First-principles data

When PbZrO4 (space group I41/a) is calculated with the study of doping limits (r2SCAN, against HSE06's band edges), the n-type doping limit below the conduction band minimum is 0.56 eV and the lowest Fermi level attainable by p-type doping, referenced to the VBM is 1.44 eV.